{"formula": "monoclinic Cu2HfSe2S", "sg": "P21/m", "xc": "optB88-vdW", "remark": "doubtful: it includes the strain energy of another functional's geometry", "alloy formation enthalpy from the P21/m parent compounds Cu2HfS3 and Cu2HfSe3 [meV/atom]": -11.42}